Simulation summary

Formula; Symmetry; Case; Method; Remark; ⁹¹Zr anisotropic hyperfine coupling constant b (A∥ = a + 2b) [MHz]
monoclinic ZrO2; P21/c; C on O's site next to Sc on Zr's site, charge +1, spin 1, on the O site with 3 Zr at a mean 2.09 Å, about C1 symmetry, nucleus: Zr with 6 O at 2.04 to 2.33 Å and 1 C at 2.46 Å, 2.46 Å from the atom with the most spin; r²SCAN on HSE06 geometries; "the isotropic part lacks core polarization; in a test radical the isotropic part was over 25% off the all-electron value"; -5.05